First-principles data

Within r2SCAN+rVV10, the band of the O-H stretch of weakly hydrogen-bonded OH bonded to Hf and Si (one mode per cell) at the reacting site after the step O-HfCl3* + H2Se → O-HfCl2(SeH)* + HCl (earlier: HfCl4 binds at O-H and loses Cl as HCl) on OH-terminated α-cristobalite SiO2(101) with 4.9 single Si-OH groups per nm² (simulation cell of 1.6 nm²) (remark: such values missed their lab check in r2SCAN+rVV10; the product may have lower forms) is found to have a harm. freq. of 3562 cm⁻¹ and a harmonic frequency ω of the deuterated analog (D for H) of 2593 cm⁻¹. Within transition-state theory on rev-vdW-DF2//r2SCAN+rVV10, the reaction MoCl5 → MoCl4* + Cl* (dissociative adsorption) on bare Pd(111) (1.05 nm² cell) (remark: r2SCAN+rVV10 missed its lab check on barriers; its electronic state is in doubt) is found to have a lg(k/s⁻¹), adsorbed state → TS, at 100 °C of 11.5, a lg(k/s⁻¹), adsorbed state → TS, at 200 °C of 11.8, a lg(k/s⁻¹), adsorbed state → TS, at 300 °C of 12.0 and a lg(k/s⁻¹), adsorbed state → TS, at 400 °C of 12.1. the gas-phase dissociation LaCl2(NEt2)⁻ → LaCl(NEt2)⁻ (rearranged) + Cl was studied in ωB97M-V//ωB97X-D3(BJ) (remark: not checked against measurements), where its 0 K dissociation energy equals 5.43 eV. Within PBEsol on HSE06 geometries, Mo at the Ti position (MoTi) in tetragonal TiSrO3 (charge +1, spin 1/2, about C1 symmetry, nucleus: O with 1 Mo at 1.86 Å, 1 Ti at 2.14 Å and 2 Sr at 2.69 to 2.73 Å, 1.86 Å from the atom with the most spin) (remark: some of the distortion may be the host's own) is found to have a ¹⁷O isotropic hyperfine coupling constant of 1.27 MHz, an axial component of the ¹⁷O hyperfine tensor, (A∥ − A_iso)/2 of -1.01 MHz, a ¹⁷O CQ of 0.68 MHz and a net unpaired spin inside the atomic Voronoi polyhedron of -0.009 electrons. Within r2SCAN+rVV10, TiI4/m-HfO2(-111) (clean surface) (intact molecule, surface coverage 0.76 nm^-2) (remark: at best metastable, as a reacted form is lower in r2SCAN+rVV10) is found to have a deformation energy of the substrate of 2.05 eV, an adsorbate preparation energy of 2.43 eV, an adsorbate-slab interaction energy, excluding deformation energies of -7.71 eV, a nonlocal correlation contribution to the adsorption energy (dispersion) of -0.82 eV, a ZPE change on adsorption of 0.02 eV and an ω_max of the adsorbate (harmonic) of 799 cm⁻¹. Within RPBE//rev-vdW-DF2, NO adsorbed on the Mo(110) surface at an ethylbenzene precoverage of 1.7 nm⁻² (1.75 nm² cell, PhEt: ethylbenzene) (remark: the same calculation in rev-vdW-DF2 missed its lab check on clean surfaces; the search may have missed a lower arrangement of the layer; the clean surface's cell may differ in width) is found to have a change in adsorbate binding energy from the clean surface (positive = weakened, negative = strengthened) of 0.00 eV. Within PBE0-D3(BJ)//ωB97X-D3(BJ), the gas-phase protolysis Rh(CH2CHCHCH2)Cp + CH3C(O)OH → Rh(CH2CHCHCH2)(CH3C(O)O) + CpH (remark: the same calculation in ωB97M-V missed its lab check on activation energies) is found to have an enthalpy of activation at 298 K (singlet pathway, from separated reactants) of 106.7 kJ mol⁻¹. An O atom (bonded to 3 Ga at 1.83 to 1.92 Å) in a-InGaZnO (In:Ga:Zn = 1:3:2) (defect-free, melt-quenched sample 8) was studied in r2SCAN with semicore states (remark: such values missed their lab check; a learned potential made the glass), where its ¹⁷O QCC (C_Q) equals 6.57 MHz.